Calculated properties

ωB97M-V//ωB97X-D3(BJ) gives the gas-phase dissociation CoH(cod)⁻ → Co(cod)⁻ + H (cod: 1,5-cyclooctadiene) (remark: not checked against measurements; spin-contaminated; a ground state's spin is unsure) an E_diss at 0 K of 3.26 eV. B3LYP-D4/C-PCM predicts that the aqueous cleavage of the Si-Si bond of SiH(OSiH3)(SiH3)-SiH3 (a cluster model of silicon's native oxide) by OH⁻ with N(CH3)4⁺ (3 extra explicit H2O, [preassociated etchant] = 1 M, associative mechanism) (remark: this method missed its lab check; rough, as its top isn't a saddle) has an increase in Gibbs energy at 25 °C across the pair of points setting the barrier in ωB97M-V of 26.3 kJ mol⁻¹.